First-principles data

BPSG (Si28B6P4O75 model, Si:B:P = 14:3:2), reaction Si-O + HBr → Si-Br + H-O of one molecule with one Si-O bond, at one 1.6 Å bond picked for a low product, with the attacked Si bonded to 4 O, and the leaving O to 1 B and 1 Si at an angle of 140° to the bond by rev-vdW-DF2 on r²SCAN+rVV10 geometries (remark: the same calculation in r2SCAN+rVV10 missed its lab check on reaction energies; the glass is a bond-switching model) -> reaction energy (from the free gas and the empty glass, negative if favourable) -0.04 eV
4H-SiC, S_C-V_Si, 4H polytype, charge +1, spin 3/2, on the hexagonal site of Si and the quasi-cubic site of C, about Cs symmetry, nucleus: Si with 4 C at 1.84 to 1.89 Å, 1.84 Å from the atom with the most spin, mean of 4 alike by PBEsol on HSE06 geometries (remark: a state with opposed spins is lower; the ground state is unsure) -> net spin on the atom (in its Voronoi cell) 0.014 electrons